Simulation summary

We ran r²SCAN+U on Cs3PuO4(OH)2·H2O (P2_1/c, No. 14) and found that its electrons per atom (filled shells, Cs 5p) is 5.9, its band centre from the valence band top (filled shells, Cs 5p) is -6.67 eV, its electrons per atom (filled shells, Pu 6d) is 1.7, its band centre from the valence band top (filled shells, Pu 6d) is -3.16 eV, its electrons per atom (filled shells, Pu 5f) is 4.8 and its band centre from the valence band top (filled shells, Pu 5f) is -1.47 eV.
When C2H3KS3 (P21/c) is calculated with r²SCAN+rVV10, the hole mass (at 16° from a) is 6.1 m_e, the hole mass (at 16° from the normal to the ab plane) is 21 m_e and the hole mass (along b) is 32 m_e.
We ran r2SCAN meta-GGA on SrCa2Ag2Al7 (R-3m, No. 166) and found that its width of hyperbolic range is 0.00 eV and its mean interband ε2 from 800 to 2500 nm is 39.
We ran r²SCAN+rVV10 on C12H25NO5 (P1, No. 1) and found that its mean Bader charge (C) is 0.35 e, its mean Bader charge (H) is 0.13 e, its mean Bader charge (O) is -1.25 e and its mean Bader charge (N) is -1.14 e.
We ran r²SCAN+SOC on Li2PtBr6 (P-31m, No. 162) and found that its valence spin splitting is 0.00 meV, its valence spin splitting coefficient α is 0.00 eV Å, its conduction spin splitting is 0.00 meV and its conduction spin splitting coefficient α is 0.00 eV Å.
We ran r²SCAN+rVV10 on Cs2HfSeS2 (Cmcm, No. 63) and found that its mean Bader basin volume (Cs) is 38.5 Å³, its mean Bader basin volume (Hf) is 13.9 Å³, its mean Bader basin volume (Se) is 46.6 Å³ and its mean Bader basin volume (S) is 32.1 Å³.
When Li2CrO4·2H2O (P2_12_12_1, No. 19) is calculated with r²SCAN+SOC, the valence spin splitting is 8 meV and the conduction spin splitting is 1 meV.
When EuMoO4Cl (P-1, No. 2) is calculated with r2SCAN meta-GGA, the electron density of states mass is 13 m_e, the effective density of conduction states at 300 K is 1.1e+21 per cm³, the distance to the next conduction band of its spin is 0.00 eV, the distance to the conduction bottom of the other spin is 3.07 eV, the hole mass is 3.7 m_e and the hole density of states mass is 5.5 m_e.
We ran r²SCAN+rVV10 on C13H18N2O5 (P2_1, No. 4) and found that its formation energy is -0.31 eV/atom.
When Ca4Sn2N (I4_1/amd, No. 141) is calculated with r2SCAN meta-GGA, the mean interband ε2 from 800 to 2500 nm is 12.
We ran r2SCAN meta-GGA on PbCd2NpO6 (R3, No. 146) and found that its sizes of spin moments (with spin-orbit coupling, Np) is 0.98 μB.
We ran r2SCAN meta-GGA on Zr2TiIr3 (Immm, No. 71) and found that its permittivity at 633 nm (ε1) is 11 and its permittivity at 633 nm (ε2) is 23.